Task: estimate the r2SCAN+U+rVV10 result for CoBaCl4 (I4_1/amd, no. 141).
Answer: formation enthalpy -1.94 eV/atom

Q: What does r²SCAN give for GaInMg<sub>3</sub> (P2<sub>1</sub>/m)?
A: The formation enthalpy is -0.09 eV/atom.

Task: estimate the r²SCAN result for Ca2RuAl3 (P63/mmc).
Answer: formation enthalpy -0.44 eV/atom

Task: estimate the r²SCAN result for In<sub>6</sub>Mg<sub>5</sub> (C2/m).
Answer: formation enthalpy -0.07 eV/atom